Calculated properties

[DFT (PBE)] eta2-AlCu in C2/m, (100) surface, 15.9 Å film: E_vac − EF = 4.02 eV
[rVV10] monoclinic ordered Hf0.5Ti0.5Se2 in No. 12, 2D sheet, 1 layer: E_vac − EF = 5.42 eV
[RPBE] tetragonal AgSrZn2(110) surface in No. 123, 7.3 Å film: E_vac − EF = 2.91 eV
[DFT (PBEsol)] cubic Al2Ti(111) surface in No. 225, 14.2 Å film (remark: doubtful: the cells may differ in a second way, such as a distortion that only some of them made, so their differences needn't come from the stated change): E_vac − EF = 3.36 eV
[DFT (PBEsol)] orthorhombic ordered Sn0.5Si0.5(100) surface in No. 51, 8.5 Å film, hydrogen-capped: E_vac − EF = 4.09 eV
[vdW-DF-cx] tetragonal vanadyl molybdate (VMoO5) in No. 85, 2D sheet, 1 layer: E_vac − EF = 5.43 eV
[vdW-DF-cx] tetragonal Ir2LaSi2(100) surface in No. 139, 4.1 Å film: E_vac − EF = 3.86 eV
[DFT (PBE)] S2Se2SnZr, Cl at the Se position in a sheet, 8.33% Cl: E_vac − EF = 5.82 eV
[DFT (PBE)] monoclinic ordered CoGe0.5Si0.5(100) surface in No. 4, 8.9 Å film: E_vac − EF = 4.49 eV
[DFT-LDA] CsCl-type iron monoaluminide(110) surface, 10.1 Å film: E_vac − EF = 4.80 eV
[DFT (PBEsol)] orthorhombic HfN5Ti2V2(001) surface in No. 71, 7.5 Å film: E_vac − EF = 3.23 eV
[WC] tetragonal diiron silicide (Fe2Si) in No. 139, (001)-oriented surface, 17.6 Å film: E_vac − EF = 4.64 eV
[DFT (PBE)] tetragonal FeMnO2(001) surface in No. 141, 6.7 Å film: E_vac − EF = 3.31 eV
[DFT (PBEsol)] cubic rhenium ditelluride (ReTe2) in No. 205, (110)-oriented surface, 4.6 Å film: E_vac − EF = 4.39 eV
[DFT (PBEsol)] monoclinic MoNiRu(001) surface in No. 12, 12.0 Å film: E_vac − EF = 4.90 eV
[DFT (PBEsol)] Nb2AsP in Imm2, (010) surface, 6.9 Å film: E_vac − EF = 4.67 eV
[DFT (PBEsol)] orthorhombic CoFe(001) surface in No. 74, 11.9 Å film: E_vac − EF = 5.02 eV
[DFT (PBEsol)] Hf3S4Se2, Br at the S position (site 1 of 2) in a sheet, 12.5% Br (remark: doubtful): E_vac − EF = 4.88 eV
[DFT (PBEsol)] HfNbS4, neutral vacancy on the S sublattice (next to 2 Hf and 1 Nb) in a sheet, under +1% of biaxial strain in its plane, 36-atom cell: E_vac − EF = 5.43 eV
[DFT (PBE)] orthorhombic ordered Hf0.5Zr0.5Si2(100) surface in No. 51, 3.7 Å film: E_vac − EF = 4.23 eV
[optB88-vdW] TiPtSi in Pnma, (010) surface, 5.7 Å film: E_vac − EF = 4.49 eV
[WC] hexagonal C2WZr(11-20) surface in No. 187, 7.6 Å film: E_vac − EF = 3.07 eV
[DFT-LDA] trigonal AlCoW(0001) surface in No. 151, 6.4 Å film: E_vac − EF = 4.80 eV
[DFT (PBE)] cubic AgAl3(111) surface in No. 221, 4.7 Å film: E_vac − EF = 4.24 eV
[DFT (PBEsol)] monoclinic CoGe2Ir(001) surface in No. 4, 14.4 Å film: E_vac − EF = 4.72 eV
[DFT (PBE)] orthorhombic C3NbTa2(010) surface in No. 71, 9.0 Å film: E_vac − EF = 3.51 eV
[DFT (PBE)] Au3AgIn in P3m1, (11-20) surface, 6.9 Å film: E_vac − EF = 4.58 eV
[DFT (PBE)] orthorhombic ordered Hf0.5Ti0.5Te5 in No. 38, 2D sheet, 2 layers (remark: doubtful): E_vac − EF = 3.83 eV
[DFT (PBEsol)] GdZnSi in P-6m2, (11-20) surface, 10.2 Å film: E_vac − EF = 3.96 eV
[DFT (PBEsol)] orthorhombic ordered Ta0.75Nb0.25(010) surface in No. 65, 7.1 Å film: E_vac − EF = 4.84 eV
[DFT (PBEsol)] orthorhombic cobalt tetraboride (CoB4) in No. 58, (010)-oriented surface, 10.6 Å film: E_vac − EF = 5.53 eV
[DFT-LDA] orthorhombic dimolybdenum carbide (Mo2C) in No. 60, (010)-oriented surface, 12.0 Å film: E_vac − EF = 4.46 eV; vs experiment: Mo2C (phase not stated): work function 4.74 eV